{"compound": "the aqueous cleavage of the Sc-O bond of Sc(OH)F(H2O)-OSc(OH)2(H2O) (a cluster model of Sc2O3) by HF2⁻", "system": "3 further explicit waters, etchant at 1 mol/L, a path on which the metal first binds the new group", "method": "r²SCAN-D4/SMD//B3LYP-D4", "remark": "this method missed its lab check; in ωB97M-V/SMD it lies below a neighboring minimum, so is no barrier from that side; includes the metal's uptake of water; the metal may hold too few waters; forms with a further bridge, which can be much lower, were left out", "Gibbs energy of the third transition state relative to the separated reactants (2 H transfers, 25 °C) [kJ/mol]": -119.5}
{"compound": "reaction of Si(OH)F2-OH with HF in water that breaks the Si-O bond", "system": "3 added explicit waters, c(etchant) = 1 mol/L, along the associative path", "method": "r²SCAN-D4/SMD//B3LYP-D4", "remark": "this method missed its lab check; the vibrations don't confirm a saddle", "Gibbs energy of the third transition state relative to the separated reactants (Si-O breaks, 25 °C) [kJ/mol]": 18.4}
{"compound": "cleavage of the In–O bond by aqueous HF2⁻ in the InF2(H2O)-OIn(OH)2(H2O) cluster model of In2O3", "system": "3 added explicit waters, c(etchant) = 1 mol/L, via initial addition of the new group to the metal", "method": "LC-ωPBE-D3(BJ)/SMD//B3LYP-D4", "remark": "this method missed its lab check; in ωB97M-V/SMD it lies below a neighboring minimum, so is no barrier from that side; includes the metal's uptake of water; the metal may hold too few waters; forms with a further bridge, which can be much lower, were left out", "Gibbs energy of the third transition state relative to the separated reactants (2 H transfers, 25 °C) [kJ/mol]": -49.9}
{"compound": "Si-O bond cleavage in the Si(OH)3-OC(O)CH3 cluster model of deposited SiO2 by HF in aqueous solution", "system": "3 added explicit waters, c(etchant) = 1 mol/L, along the associative path", "method": "ωB97M-V/C-PCM//B3LYP-D4", "remark": "this method missed its lab check; in ωB97M-V/SMD it lies below a neighboring minimum, so is no barrier from that side", "Gibbs energy of the third transition state relative to the separated reactants (Si-O breaks and H transfer, 25 °C) [kJ/mol]": 6.2}
{"compound": "Si(NHSiH3)F2-NHSiH3 + HF reaction in water (Si–N bond breaking, silicon nitride cluster model)", "system": "3 added explicit waters, c(etchant) = 1 mol/L, along the associative path", "method": "ωB97M-V/C-PCM//B3LYP-D4", "remark": "this method missed its lab check", "Gibbs energy of the third transition state relative to the separated reactants (Si-O forms, 25 °C) [kJ/mol]": 11.1, "Gibbs energy of the third intermediate relative to the separated reactants (adduct, 25 °C) [kJ/mol]": -0.8}
{"compound": "Si-Si bond rupture of SiHF-Si under attack by F⁻ (with NH4⁺) in aqueous solution, on an edge of a ten-atom cage of silicon with H caps, as on a (100) face (cluster model)", "system": "associative route in 1 M pre-associated etchant with 3 extra explicit solvent waters", "method": "ωB97M-V/C-PCM//B3LYP-D4", "remark": "this method missed its lab check; in ωB97M-V/SMD it lies below a neighboring minimum, so is no barrier from that side", "Gibbs energy of the third transition state relative to the separated reactants (Si-O forms, 25 °C) [kJ/mol]": 48.8}
{"compound": "the aqueous cleavage of the Si-H bond of Si(OSiH3)(SiH3)2-H (a cluster model of silicon's native oxide) by OH⁻ with N(CH3)4⁺", "system": "3 further explicit waters, etchant at 1 mol/L, its parts already together, associative path", "method": "ωB97M-V/C-PCM//B3LYP-D4", "remark": "this method missed its lab check; in ωB97M-V/SMD it lies below a neighboring minimum, so is no barrier from that side", "Gibbs energy of the third transition state relative to the separated reactants (H transfer, 25 °C) [kJ/mol]": 9.0}
{"compound": "aqueous cleavage of the Si-O bond of Si(OSi(OH)3)F2-OSi(OH)3 (a cluster model of SiO2) by water (helped by H3PO4)", "system": "3 added explicit waters, c(etchant) = 1 mol/L, along the associative path", "method": "r²SCAN-D4/SMD//B3LYP-D4", "remark": "this method missed its lab check; in ωB97M-V/SMD it lies below a neighboring minimum, so is no barrier from that side", "Gibbs energy of the third transition state relative to the separated reactants (H transfer, 25 °C) [kJ/mol]": 21.9}